Computed values

Fe5Ge (space group #164), P interstitial; r²SCAN; volume that one added P atom takes up: 16.1 Å³; change of the cell's net moment with one P atom added: -1.41 μB
Mg2Cd3In6 (space group #2), P interstitial; r²SCAN; volume that one added P atom takes up: 29.0 Å³; change of the cell's net moment with one P atom added: 0.00 μB
CoNi7Si8 (space group #2), P interstitial; r²SCAN; volume that one added P atom takes up: 18.3 Å³; change of the cell's net moment with one P atom added: 0.00 μB
Pd3Te4 (space group #12), P interstitial; r²SCAN (remark: with one Pd atom pushed out of its site); volume that one added P atom takes up: 15.9 Å³
Ta3Al2N (space group #213), P interstitial; r²SCAN (remark: with one N atom pushed out of its site); volume that one added P atom takes up: 24.8 Å³
Ti2S (space group #58), P interstitial; r²SCAN; volume that one added P atom takes up: 21.9 Å³; change of the cell's net moment with one P atom added: 0.55 μB
Ni5Ge2 (space group #185), P interstitial; r²SCAN (remark: with one Ge atom pushed out of its site); volume that one added P atom takes up: 9.9 Å³
L12 scandium trialuminide, P interstitial; r²SCAN; volume that one added P atom takes up: 20.9 Å³; change of the cell's net moment with one P atom added: 0.00 μB